Computed values

fluorine-terminated m-ZrO2(-111) with a F surface density of 18.0 nm⁻², reaction Zr* + F* + HI(g) → ZrI* + HF(g) at a top Zr atom (originally bonded to 6 F; already out on the surface, 6.4 Å from its lattice site), in a rebuilt form of the surface, 1.33 nm² cell by ωB97M-V//r2SCAN+rVV10 (remark: not checked against measurements; the surface has many rebuilt forms, and lower ones may exist; the surface is metastable, as it has a lower form) -> reaction energy of the ligand uptake step 0.36 eV
6-fold site of α-AlF3(01-12), reaction Al(Me2amd)* + F* + H(Me2amd)(g) → Al(Me2amd)2* + HF(g) (Me2amd = N,N'-dimethylacetamidinate) at a top Al atom (originally bonded to 6 F), 1.92 nm² cell by HSE06-D3(BJ)//r2SCAN+rVV10 (remark: not checked against measurements; a state may be metastable) -> reaction energy of the ligand uptake step 1.68 eV